Calculated properties

* YScAl₂N₄ [R3m], (112̄0)-oriented surface, film thickness 6.2 Å: r2SCAN surface energy γ 2.01 J m⁻²
* beta-UNiO₄, neutral O vacancy (V(O)) (next to 2 Ni and 1 U), 24-site supercell: PBEsol (remark: doubtful: the moment doesn't fit the electron count, so bands are partly filled on this k-mesh) theoretical HOMO-LUMO gap 0.000 eV
* TiMo₃S₅Se₃ [Cm], neutral antisite S on the Mo sublattice (S(Mo)) (site 2 of 3), 24-atom supercell, elemental reference states: r2SCAN+D3(BJ) ΔE_f 5.93 eV
* SrZnSn₂ [P2₁/m]: BEEF-vdW DOS near E_F (about ±0.2 eV) 0.245 states/eV per atom
* 2H-TaSe₂, substitutional Pb on the Ta site (Pb(Ta)), 5.56% Pb substitution: r2SCAN+D3(BJ) (remark: doubtful: the cells may differ in a second way, such as a distortion that only some of them made, so their differences needn't come from the stated change) DOS near E_F (about ±0.4 eV) 0.543 states/eV per atom
* CsAgPbF6 [P312]: LDA theoretical widest gap in the density of states around E_F 2.408 eV, theoretical HOMO-LUMO gap 1.136 eV
* FrNa₂AsS₄ [I4̄2m], (100)-oriented surface, film thickness 14.4 Å: r2SCAN surface energy γ 0.27 J m⁻²
* BaAg₂SiSe₂Te₂ [C2], neutral Si vacancy (V(Si)), 32-atom supercell, elemental reference states: HSE06 (remark: doubtful: it includes the strain energy of another functional's geometry) ΔE_f 2.40 eV
* PtAu [Cmmm]: HSE06 (remark: doubtful: it includes the strain energy of another functional's geometry) formation energy from the elements 0.03 eV per atom
* TiSi₂ [P3₂12], substitutional Pb on the Ti site (Pb(Ti)), 1-in-9 replacement: HSE06 ΔE_sub 5.35 eV
* BaSrNiPtPb₆ [Amm2]: PET-OMat-S (machine-learned potential) atomic volume 29.6 Å³ per atom
* Nb₃B₂ [P4/mbm], substitutional Pb on the Nb site (Pb(Nb)) (12-fold site), 16.7% Pb substitution: r2SCAN DOS near E_F (about ±0.4 eV) 0.459 states/eV per atom
* Ca₅VO₆ [C2/m], substitutional S on the O site (S(O)) (site 1 of 2), 1-in-24 replacement: BEEF-vdW (remark: not the ground state) total magnetization of the cell 12 μB, largest atomic spin magnetic moment 2.548 μB
* Rh₂Zn [I4/mmm], substitutional In on the Zn site (In(Zn)), 1-in-9 replacement: r2SCAN DOS near E_F (about ±0.4 eV) 1.105 states/eV per atom
* CdPbP₂ [I4̄2d]: HSE06 atomic volume 26.8 Å³ per atom
* Ba₃Ga₂Ge₂ [Immm], (010)-oriented surface, film thickness 10.0 Å: PBEsol DOS near E_F (about ±0.2 eV) 0.673 states/eV per atom
* LiO [Pnma], (110)-oriented surface, film thickness 7.9 Å: r2SCAN+rVV10 electron affinity 2.20 eV
* Ba8Sb4OH2 [I4/mmm], neutral H vacancy, 30-atom cell: optB86b-vdW theoretical widest gap in the density of states around E_F 0.424 eV, theoretical HOMO-LUMO gap 0.038 eV
* L12 Ni₃Ge [Pm3̄m], substitutional Au on the Ni site (Au(Ni)), 8.33% Au substitution: r2SCAN+SOC DOS near E_F (about ±0.4 eV) 0.524 states/eV per atom
* Ag₂SnTe₃ [Cc], substitutional S on the Te site (S(Te)) (site 3 of 3), 1-in-18 replacement: PBEsol ΔE_sub -0.22 eV
* SrNiAl₂ [R3̄m], (112̄0)-oriented surface, film thickness 8.3 Å: r2SCAN DOS near E_F (about ±0.2 eV) 0.648 states/eV per atom
* Ti₂CAs [R3̄m]: PBEsol B_0 172 GPa
* In₃GaTeSe₃ [R3m], substitutional Sn on the Ga site (Sn(Ga)), 1-in-4 replacement: rVV10 (remark: doubtful: the moment doesn't fit the electron count, so bands are partly filled on this k-mesh) total magnetization of the cell 0.618 μB, largest atomic spin magnetic moment 0.094 μB
* LiNbO3-type MgTiO₃: mBJ theoretical widest gap in the density of states around E_F 4.346 eV, theoretical HOMO-LUMO gap 4.346 eV [measured: MgTiO3 (R-3): band gap = 3.7 eV (298 K)]